First-principles data

Formula  Space group  Method  Enthalpy of formation [eV per atom]
monoclinic CI3La3O2  C2/m, #12  r2SCAN+rVV10  -2.38
hexagonal B2SiZr2  P-6m2, #187  DFT (PBE)  -0.83
tetragonal AsLiPdPt  P4/nmm, #129  DFT (PBE)  -0.45
KCaSb  F-43m  r2SCANh  -0.87
monoclinic BiNiO6Re  P21, #4  r2SCAN+U  -1.58
monoclinic I3Lu2S3Sb  P21/m, #11  r2SCAN+D4  -1.43
orthorhombic sodium zinc phosphate  Imma, #74  DFT (r2SCAN)  -2.18
hexagonal aluminum metaphosphate  P-6c2, #188  DFT (r2SCAN)  -2.53